Calculated properties

At the PBE0 level, Zn2SnO4 (space group Cmmm) shows a computed min. direct gap of 3.337 eV. According to Hartree-Fock, Ga2Al4AsSb5 (space group P3m1, No. 156) has a mean atomic volume of 29.2 Å³ per atom. According to r2SCAN+D3(BJ), BiSbSTe2 (space group Cm) (+2% uniaxial strain along [010]) has a computed min. direct gap of 0.530 eV. According to HSE06, the barium niobium oxide Ba2Nb2O7 (space group C2/m, No. 12) (+3% uniaxial strain along [010], other dimensions held) has a computed VBM–CBM gap of 5.74 eV.